## Ba2SrAl2As4 (space group No. 12)
mBJ results
calculated Eg: 0.73 eV